Computed values

Task: estimate the r²SCAN result for the Ni adatom on Ni/Si-terminated δ-Ni2Si(101) (non-reconstructed surface, lowest-γ termination) (remark: not checked against measurements; may include the magnetism of the slab's underside; uses lower magnetic states in which it wasn't relaxed).
Answer: ΔEf^eff vs. stoichiometric bulk at 300 °C 0.64 eV